Simulation summary

TlScSe2 (P63/mmc, hexagonal) by HSE06 => calculated smallest valence-to-conduction band separation at the same k-point 2.06 eV